{"formula": "tin lead oxide (SnPb3O8)", "sg": "Pm, monoclinic", "xc": "SevenNet-0 (machine-learned potential)", "transverse elastic wave velocity in the polycrystal [km/s]": 1.917, "θ_D from elastic constants [K]": 268.0}
{"formula": "AsBeCdSb3Sn2", "sg": "Cm, monoclinic", "xc": "MACE-MPA-0 (machine-learned potential)", "transverse elastic wave velocity in the polycrystal [km/s]": 1.746, "θ_D from elastic constants [K]": 187.7}